DFT results

Q: What does rev-vdW-DF2 give for the band of the rock of SiH2 bonded to Cl and Si (mixed with the motion of the slab's own bonds; one mode per cell) at the reacting site before the step SiH2Cl* → SiH* + HCl(g) (at two bonded surface atoms (Si-SiH2Cl and Si-H)) on Si(110) surface with all other sites capped by H (in-plane cell area of 1.3 nm²) (remark: not checked against measurements)?
A: The integrated IR absorption intensity per cell, polarised along the surface normal is 0.0 km/mol.

Task: estimate the PBEsol result for the band of the rock of CH3 bonded to Si (the highest in wavenumber of 3 such; 3 modes per cell) at the reacting site after the step O-H* + SiMe3(OEt) → O-SiMe3* + EtOH on amorphous SiO<sub>2</sub> with a surface OH density of 4.1 nm⁻² (in-plane cell area of 1.5 nm²) (remark: not checked against measurements; one small patch, and a learned potential made the glass; the product may have lower forms; rough, from few k-points).
Answer: IR band intensity per simulation cell (sum over both field directions parallel to the surface) 370 km/mol